At the r²SCAN+rVV10 level, the reaction C-H* + RuO4 → C-(RuO4·H)* at a full inhibitor layer of 1,3-dimethylimidazol-2-ylidene (bound by IMe + H* → C5H9N2*; 0.7 per nm²) on methylated amorphous SiO2 (a model of SiOCH), with 2.8 Si-CH3 and 1.4 OH per nm² (1.45 nm² cell) (remark: not checked against measurements; an unconfirmed saddle; one patch of a glass that a learned potential made; the slab may have a lower form) shows an energy of the transition state with respect to the separated reactants of 0.72 eV, an Ea from the adsorbed state of 1.21 eV and a transition-state energy difference between the inhibited and uninhibited surfaces (inhibited − uninhibited, each at its best site) of -0.06 eV.
At the r²SCAN on HSE06 geometries level, germanium on the indium site next to nitrogen on the oxygen site in bixbyite In2O3 (charge +1, spin 1/2, on the In site with 6 O at a mean 2.18 Å, about C1 symmetry, nucleus: In with 5 O at 2.14 to 2.22 Å and 1 N at 2.21 Å, 2.21 Å from the atom with the most spin) (remark: this charge is never the stable one; the isotropic part lacks core polarization) shows an isotropic hyperfine coupling constant a_iso for ¹¹⁵In of -163 MHz and a ¹¹⁵In anisotropic HF coupling A_aniso (A∥ = A_iso + 2A_aniso) of -1.36 MHz.
At the ωB97M-V//PBE0-D3(BJ) level, the gas-phase reaction As(nPr)3 → AsH(nPr)2 + propene (remark: not checked against measurements) shows a ΔH_298K for the reaction of 97.7 kJ/mol, a G(products) − G(reactants) at 298 K and 1 bar of 43 kJ/mol, a G(products) − G(reactants) at 500 K and 1 bar of 3 kJ/mol and a G(products) − G(reactants) at 700 K and 1 bar of -37 kJ/mol.
At the r2SCAN level, an O atom (bonded to 4 Hf at 2.07 to 2.36 Å; 5.0 Å into the monoclinic HfO2(001) from the electrode's outer plane) in a stack of TaC(001)/m-HfO2(001)/TaC(001) MIM structure (remark: one small model of the interface) shows a Bader partial charge q of oxygen (ground state) of -1.39 e and an increase in electron population on the core-hole atom from states within about 1 eV of the Fermi energy of 0.00.